formula & case & theory & remark & mean electronic polarisability at zero frequency [Å^3] \\
\hline
gaseous Fe(iPr-amd)2 & name: bis(N,N'-diisopropylacetamidinato)iron & ωB97M-V without VV10//ωB97X-D3(BJ) & not checked against measurements & 38.7 \\
gaseous Hf(allyl)(NMe2)3 & name: (allyl)tris(dimethylamido)hafnium & ωB97M-V without VV10//ωB97X-D3(BJ) & not checked against measurements & 27.5 \\
gaseous MgCp(NHtBu) & name: (tert-butylamido)(cyclopentadienyl)magnesium & ωB97M-V without VV10//ωB97X-D3(BJ) & not checked against measurements & 19.7 \\